DFT results

(0001)-oriented trigonal Cs2Pt surface in P-3m1, #164
functional: DFT-r2SCAN
surface energy γ: 0.03 J m-2

trigonal CoCr3CuTe6 in P312, #149
functional: DFT-r2SCAN
magnetic anisotropy field μ₀H_K calculated self-consistently with r²SCAN: 10.4 T
hardness parameter κ from self-consistent r2SCAN calculations: 3.32
theoretical limit of the maximum energy product (self-consistent r2SCAN): 44 kJ/m³
r²SCAN-calculated μ_0M_s: 0.47 T

Ac4NiMn3O12 in C2/m
functional: r2SCAN+U
volume: 12.4 Å³ per atom

tetragonal O5SrTeTi in P4/mmm, #123
functional: DFT-r2SCAN
D_calc: 4.88 g/cm^3
E_compound − E_competing phases: 185 meV per atom
energy of cohesion: 5.26 eV atom⁻¹